compound; space group; case; method; remark; result
tetragonal Al1 Hf5 Pb2(101) surface; I4/mcm, tetragonal; 9.8 Å film; HSE; -; computed energy band gap 0.00 eV
rhombohedral Al2 Cu1 Ni1 Pt2; R3m, rhombohedral; neutral Hᵢ defect, 24-atom cell; r²SCAN; -; maximum host-atom displacement 0.132 Å
Y2PtSi; -; (001) film, about 7 Å thick (on the ordered crystal's own axes), with Lu for the outermost Y; HSEsol+SOC; -; work function φ 2.88 eV
NaO; Cmce; (110) surface, 6.4 Å film; N12-SX; -; computed minimum vertical band gap 3.131 eV
hexagonal Co3 Hf2 Mn1; P6₃/mmc, hexagonal; Nb_Hf defect, 1 in 12; GGA-PBEsol; not the ground state; "mean density of states in a window of roughly ±0.4 eV centred on E_F 1.193 states/eV per atom; degree of spin polarisation around E_F 1.18 %; total magnetization of the cell 2.06 μ_B; largest local spin magnetic moment μ_spin 0.572 μ_B"
eta-uranium trioxide(100) surface; -; 13.0 Å film; HISS; doubtful: it includes the strain energy of another functional's geometry; surface energy γ 0.64 J m⁻²
hexagonal Co4 Ni1 Pd3; P6̄m2, hexagonal; -; EAM (force field); -; "stiffness matrix element C44 44.10 GPa; maximum phonon frequency at Γ (simulation cell) 271.6 cm^-1; mixing energy relative to CoNi and CoPd in the P6̄m2 structure 13.64 meV per atom; Hill-averaged Poisson ratio 0.359; polycrystalline longitudinal sound velocity 4.849 km/s; transverse elastic wave velocity in the polycrystal 2.274 km/s"
Ni3Bi2Se2; I213; -; r²SCAN+SOC; -; mean density of states in a window of roughly ±0.4 eV centred on E_F 0.397 states/eV per atom
Sc2GaAlN4; C2/m; neutral Ga vacancy, 32-atom cell; HSE; -; "computed widest band gap in the vicinity of the Fermi level 2.437 eV; computed electronic gap between occupied and empty levels 0.000 eV"
rhombohedral Pd4 Yb3; R3̄, rhombohedral; neutral Yb_Pd defect (site 1 of 3), 28-atom cell, Pd-rich; r²SCAN; doubtful: it includes the strain energy of another functional's geometry; E_f 3.57 eV
monoclinic Mo2 S3 Te3 W1; Cm, monoclinic; atomically thin sheet, 2 layers; r²SCAN+D3(BJ); -; cleavage energy E_cl 0.65 J m⁻²
monoclinic As5 Ga2 In4 P1; Pm, monoclinic; -; MN15; -; "computed widest band gap in the vicinity of the Fermi level 1.822 eV; computed electronic gap between occupied and empty levels 1.822 eV"
tetragonal Ga2 La1 Y1(110) surface; P4/mmm, tetragonal; 20.5 Å film; optB88-vdW; -; work function φ 3.44 eV
triclinic C7 Hf5 Ti2; P1̄, triclinic; B_C defect (site 2 of 4), 1 in 14; MS-PBEl; doubtful: it includes the strain energy of another functional's geometry; substitutional energy 1.37 eV
AlB2-type scandium diboride; P6/mmm, hexagonal; Mo_Sc defect, 1 in 18; PET-MAD-S 1.6 (machine-learned potential); -; substitutional energy 0.32 eV
hexagonal Fe2 Ge1; P6̄2m, hexagonal; -; PBEsol+DMFT; -; "largest lasting magnetic moment of any d shell in the paramagnetic regime 1.941 μ_B; largest instantaneous d-shell magnetic moment 2.369 μ_B"